IrRh2Sn (I4/mmm), Ru substituting for Ir, 1 in 8; DFT-PBEsol; unit cell dimension a: 3.960 Å; c-axis length: 7.651 Å; mean dopant–neighbour distance over the 12 closest atoms: 2.760 Å; relative change in mean atomic volume: -0.168 %
hexagonal WTiBSe (P6̄m2, hexagonal), selenium-site iodine (ISe) (next to 6 W), substituted fraction x = 1/8; DFT-PBEsol; unit cell dimension a: 3.299 Å; c-axis length: 11.86 Å; mean dopant–neighbour distance over the 6 closest atoms: 2.868 Å; relative change in mean atomic volume: 1.971 %
rhombohedral Ga₄CdAs₄S (R3m, rhombohedral); DFT-r2SCAN; unit cell dimension a: 4.021 Å; c-axis length: 49.76 Å; crystallographic density Dx: 5.171 g/cm^3; average nearest-neighbor distance: 2.437 Å; minimum interatomic distance: 2.304 Å
monoclinic ordered Ge₀.₇₅Si₀.₂₅O₂ (C2/m, monoclinic), germanium-site gallium (GaGe) (site 1 of 2), dopant: Ga, 16.7%; DFT-PBE; unit cell dimension a: 8.859 Å; lattice constant b: 5.738 Å; c-axis length: 4.443 Å; mean dopant–neighbour distance over the 6 closest atoms: 1.973 Å; relative change in mean atomic volume: 1.174 %
orthorhombic ordered W₀.₅Mo₀.₅N (Pmm2, orthorhombic), tungsten-site zirconium (ZrW), substituted fraction x = 1/8; DFT-PBE; unit cell dimension a: 2.883 Å; lattice constant b: 2.880 Å; c-axis length: 4.999 Å; mean dopant–neighbour distance over the 6 closest atoms: 2.248 Å; relative change in mean atomic volume: 1.027 %
delafossite InCuO₂, copper-site cobalt (CoCu), substituted fraction x = 1/7; DFT-r2SCAN; unit cell dimension a: 3.315 Å; c-axis length: 17.38 Å; mean dopant–neighbour distance over the 2 closest atoms: 1.819 Å; relative change in mean atomic volume: 0.201 %
KNbO3 (Amm2), under -1% of biaxial strain in the (100) plane; DFT-PBEsol; unit cell dimension a: 3.982 Å; lattice constant b: 5.625 Å; c-axis length: 5.641 Å; vs experiment: KNbO3 (perovskite, Amm2): a = 4.007 Å (on the paper's own axes)
tetragonal TiPbO₃ (P4mm, tetragonal), lead-site bismuth (BiPb), substituted fraction x = 1/6; DFT-PBEsol; unit cell dimension a: 3.898 Å; c-axis length: 4.120 Å; mean dopant–neighbour distance over the 8 closest atoms: 2.540 Å; relative change in mean atomic volume: -0.586 %